DFT results

Y2Pt4InGa [P-3m1] by PET-OMat-S (machine-learned potential) -> stiffness matrix element C44 42.20 GPa, Poisson's ratio (Hill) 0.346, polycrystalline longitudinal sound velocity 3.833 km/s, S-wave velocity of the polycrystalline material 1.859 km/s, Debye temperature from elastic constants 229.6 K
Ti3Mo5 [P4/mmm] by r2SCAN+SOC -> density of states within about 0.2 eV of the Fermi energy 1.054 states/eV per atom
TaNb3Mo3Al [R3] by LDA -> density of states within about 0.2 eV of the Fermi energy 0.617 states/eV per atom
ZrNbNi12Sb2 [I4/mmm] by PBEsol -> stiffness matrix element C33 291.9 GPa, stiffness matrix element C44 105.3 GPa, Poisson's ratio (Hill) 0.316, polycrystalline longitudinal sound velocity 5.717 km/s, S-wave velocity of the polycrystalline material 2.963 km/s, Debye temperature from elastic constants 427.1 K
Y2IrCu3 [R-3m] by HSE06 -> density of states within about 0.2 eV of the Fermi energy 0.457 states/eV per atom
In3P2As [Immm] by rSCAN -> density of states within about 0.2 eV of the Fermi energy 0.512 states/eV per atom
Ca2PdAu3In2 [P3m1], at 4 GPa by SevenNet-l3i5 (machine-learned potential) -> mean atomic volume 21.5 Å3/atom
RuZn7 [Fm-3m] by PBEsol -> mean atomic volume 13.6 Å3/atom